| formula | space group | case | theory | result | measured |
|---|---|---|---|---|---|
| MgZr2N3 | C2/m | - | r²SCAN | atomic volume 11.6 Å³ per atom | - |
| K2NaInP2 | Ibam | - | r2SCAN+rVV10 | magnetic moment per atom 0.00 μB per atom | - |
| Cu6TiWTe8 | F-43m | - | r²SCAN | ΔEf -0.28 eV/atom | - |
| Ir2S3 | Pbcn | - | r²SCAN | calculated density 10.10 g/cc; E_hull (compound itself excluded from the hull) -18 meV/atom; atomisation energy per atom 5.13 eV/atom | density 10.2 g/cm³ (orthorhombic, 298 K), cohesive energy 5.06 eV per atom |
| AlSiS3 | R-3 | - | HSE06 | computed lowest direct bandgap 3.45 eV | - |
| GaSiAsSe | P-6m2 | temperature: 300 | r2SCAN+D4 | lattice contribution to the c-axis thermal conductivity at room temperature from Boltzmann transport theory at the r2SCAN level 1.17 W/m-K | - |
| Li2Sr5Ca10Si4S18 | R-3m | - | r2SCAN+rVV10 | bulk modulus B 60 GPa | - |
| CrRu5B12 | P-62m | - | r²SCAN | modulus of rigidity (G) 225 GPa; tensile modulus 544 GPa | - |